DFT results

PBEsol on r2SCAN+rVV10 geometries predicts that a shorted PbTiO3-based FeCAP (P4mm phase, (001) orientation) with Pt(001) electrodes (17 cation planes thick, ending in TiO2, fcc Pt strained to fit the film, abrupt single-domain model, with Nb in place of all the outermost cations at its top interface, polarized away from the top interface) (remark: not checked against measurements; a band edge may be pinned at the Fermi level) has an out-of-plane electric field Ez inside the film (negative if antiparallel to P) of 0.3 MV/cm.
LDA on r2SCAN+rVV10 geometries gives an MFM capacitor at 0 V (ferroelectric: Pca21 HfO2 (111), both electrodes: Si-terminated CoSi2 (111)) (6 cation planes thick, fluorite-type CoSi2 strained to fit the film, abrupt single-domain model, polarization counted from cubic fluorite) (remark: not checked against measurements; the electrode is strained by up to 5.3%) an out-of-plane electric field Ez inside the film (negative if antiparallel to P) of 1.8 MV/cm.
RPBE on r2SCAN+rVV10 geometries gives a shorted capacitor of polar (Pca21) Hf0.5Zr0.5O2 (111) between N-ended MoN(0001) electrodes (6 cation planes thick, ordered alloy, NiAs-type MoN strained to fit the film, abrupt single-domain model, polarization counted from cubic fluorite) (remark: not checked against measurements; the electrode is strained by up to 5.4%; an electrode reconstructed) an out-of-plane electric field Ez inside the film (negative if antiparallel to P) of -1.6 MV/cm.
RPBE on r2SCAN+rVV10 geometries predicts that a ferroelectric o-phase (Pca21) Hf0.5Zr0.5O2 (001) layer between two grounded W (110) contacts (8 cation planes thick, ordered alloy, bcc W strained to fit the film, abrupt single-domain model, polarization counted from cubic fluorite, with 1/2 O removed and 1/2 N added for each outermost cation at its top interface, polarized toward the top interface) (remark: not checked against measurements) has an out-of-plane electric field Ez inside the film (negative if antiparallel to P) of -1.5 MV/cm.